First-principles data

Formula & System & Functional & Remark & Stiffness matrix element C11 [GPa] & Stiffness matrix element C12 [GPa] & Stiffness matrix element C13 [GPa] & Stiffness matrix element C33 [GPa] & Stiffness matrix element C44 [GPa] \\
\hline
wurtzite Zn0.67Mg0.33O with Sc on 4.17% of the cation sites and compensating vacancies on 2.08% of the cation sites & stress-free, one quasi-random Zn29Mg16Sc2O48 cell, single domain & r2SCAN & not checked against measurements & 197 & 117 & 99 & 154 & 45 \\